DFT results

AuSn2Sb (space group R3m) | r²SCAN+rVV10 | interband ε2 (3 eV): 11 | interband ε2 (5 eV): 3.7
Hf1 Ni1 Pd1 Zn1 (space group F-43m) | DFT (r2SCAN) | interband ε2 (0.5 eV): 66 | interband ε2 (0.75 eV): 68 | interband ε2 (1 eV): 33 | interband ε2 (1.25 eV): 12 | interband ε2 (1.5 eV): 7.5 | interband ε2 (2 eV): 9.1
Ag1 Rh2 Sn2 (space group P4/mbm) | DFT (r2SCAN) | interband ε2 (0.5 eV): 34 | interband ε2 (0.75 eV): 22 | interband ε2 (1 eV): 20 | interband ε2 (1.25 eV): 13 | interband ε2 (1.5 eV): 18 | interband ε2 (2 eV): 16
B1 Cl5 Sc2 Y2 (space group C2/m) | DFT (r2SCAN) | interband ε2 (3 eV): 2.3 | interband ε2 (5 eV): 3.4
La2 Rh1 Sn2 (space group C2/m) | DFT (r2SCAN) | interband ε2 (0.5 eV): 42 | interband ε2 (0.75 eV): 34 | interband ε2 (1 eV): 26 | interband ε2 (1.25 eV): 22 | interband ε2 (1.5 eV): 19 | interband ε2 (2 eV): 16
H1 W1 (space group P63/mmc) | DFT (r2SCAN) | interband ε2 (0.5 eV): 36 | interband ε2 (0.75 eV): 33 | interband ε2 (1 eV): 23 | interband ε2 (1.25 eV): 18 | interband ε2 (1.5 eV): 16 | interband ε2 (2 eV): 15
C2 P1 Zr4 (space group Cmcm) | DFT (r2SCAN) | interband ε2 (0.5 eV): 35 | interband ε2 (0.75 eV): 41 | interband ε2 (1 eV): 37 | interband ε2 (1.25 eV): 27 | interband ε2 (1.5 eV): 21 | interband ε2 (2 eV): 13
Ge4 La3 Pt2 Rh2 (space group Immm) | DFT (r2SCAN) | interband ε2 (3 eV): 12 | interband ε2 (5 eV): 8.5
ZrMnFeP2 (space group I-4m2) | DFT (r2SCAN) | interband ε2 (3 eV): 14 | interband ε2 (5 eV): 12
Y4ZnIn3 (space group P4/mmm) | DFT (r2SCAN) | interband ε2 (0.5 eV): 22 | interband ε2 (0.75 eV): 26 | interband ε2 (1 eV): 30 | interband ε2 (1.25 eV): 31 | interband ε2 (1.5 eV): 32 | interband ε2 (2 eV): 23
type-II clathrate NaSi17 | DFT (r2SCAN) | interband ε2 (0.5 eV): 25 | interband ε2 (0.75 eV): 9.5 | interband ε2 (1 eV): 4.7 | interband ε2 (1.25 eV): 2.7 | interband ε2 (1.5 eV): 0.93 | interband ε2 (2 eV): 0.84
Ga4 Pt2 Rh1 Sr1 (space group R-3m) | DFT (r2SCAN) | interband ε2 (0.5 eV): 30 | interband ε2 (0.75 eV): 28 | interband ε2 (1 eV): 31 | interband ε2 (1.25 eV): 24 | interband ε2 (1.5 eV): 16 | interband ε2 (2 eV): 15
Ga1 Pt3 (space group P4/mbm) | DFT (r2SCAN) | interband ε2 (3 eV): 16 | interband ε2 (5 eV): 7.0
O1 Sb1 Se2 Y1 (space group P4/nmm) | r²SCAN+rVV10 | interband ε2 (0.5 eV): 27 | interband ε2 (0.75 eV): 27 | interband ε2 (1 eV): 39 | interband ε2 (1.25 eV): 50 | interband ε2 (1.5 eV): 16 | interband ε2 (2 eV): 6.4
B3 Mo1 Ti1 (space group Cmcm) | DFT (r2SCAN) | interband ε2 (3 eV): 16 | interband ε2 (5 eV): 13
ordered Zr0.5Ti0.5B2 (space group Immm) | DFT (r2SCAN) | interband ε2 (0.5 eV): 30 | interband ε2 (0.75 eV): 35 | interband ε2 (1 eV): 36 | interband ε2 (1.25 eV): 33 | interband ε2 (1.5 eV): 28 | interband ε2 (2 eV): 22
C1 Te5 Y5 (space group C2/m) | r²SCAN+rVV10 | interband ε2 (0.5 eV): 2.4 | interband ε2 (0.75 eV): 0.93 | interband ε2 (1 eV): 0.34 | interband ε2 (1.25 eV): 0.29 | interband ε2 (1.5 eV): 1.2 | interband ε2 (2 eV): 5.5
Cu1 Ta2 Zn3 (space group P63/mmc) | DFT (r2SCAN) | interband ε2 (0.5 eV): 66 | interband ε2 (0.75 eV): 62 | interband ε2 (1 eV): 39 | interband ε2 (1.25 eV): 35 | interband ε2 (1.5 eV): 30 | interband ε2 (2 eV): 16
ordered AgSe0.5S0.5 (space group Cm) | DFT (r2SCAN) | interband ε2 (0.5 eV): 24 | interband ε2 (0.75 eV): 42 | interband ε2 (1 eV): 44 | interband ε2 (1.25 eV): 29 | interband ε2 (1.5 eV): 18 | interband ε2 (2 eV): 11
ordered SrCu2Ge1.5Si0.5 (space group P-4m2) | DFT (r2SCAN) | interband ε2 (3 eV): 8.4 | interband ε2 (5 eV): 7.8
As2 Ba2 Pt1 (space group C2/m) | r²SCAN+rVV10 | interband ε2 (0.5 eV): 14 | interband ε2 (0.75 eV): 12 | interband ε2 (1 eV): 8.9 | interband ε2 (1.25 eV): 9.2 | interband ε2 (1.5 eV): 14 | interband ε2 (2 eV): 10
Pt3 Rh3 Ti2 (space group Pmmm) | DFT (r2SCAN) | interband ε2 (0.5 eV): 14 | interband ε2 (0.75 eV): 26 | interband ε2 (1 eV): 30 | interband ε2 (1.25 eV): 34 | interband ε2 (1.5 eV): 38 | interband ε2 (2 eV): 45
Au5 Cu1 Si1 (space group P4/mmm) | DFT (r2SCAN) | interband ε2 (3 eV): 8.2 | interband ε2 (5 eV): 4.7
Sc6Pd5Al (space group Cmmm) | DFT (r2SCAN) | interband ε2 (3 eV): 6.4 | interband ε2 (5 eV): 12